Computed values

Al2BAs3(11-20) in P3m1, No. 156 (film thickness 5.8 Å) was studied in PW91, where its electron affinity equals 4.26 eV.
Within DFT-PBE, a sheet of HfSSe in P3m1 (2 layers) (remark: doubtful) is found to have an electron affinity of 5.16 eV.
A neutral Te_Hf center in a sheet of Hf2ZrS4Te2 (cell size N_atoms = 36) was studied in DFT-PBEsol, where its electron affinity equals 5.00 eV.
ordered HgSe0.5Te0.5(11-20) in P3m1, No. 156 (film thickness 8.9 Å) was studied in DFT (LDA), where its electron affinity equals 4.64 eV.
Within hybrid DFT (HSE06), a 2D form of BN is found to have an electron affinity of 0.95 eV.
The (11-20) surface of CaCuP in P63/mmc (4.0 Å film) was studied in rev-vdW-DF2, where its electron affinity equals 3.24 eV.
Within PBE0@PBE, a 2D form of La2GeBr2 in R-3m, No. 166 (2-layer slab) is found to have an electron affinity of 3.78 eV.
A sheet of Bi4S3Te3 in C2/m (1 layer) was studied in DFT (LDA), where its electron affinity equals 5.04 eV.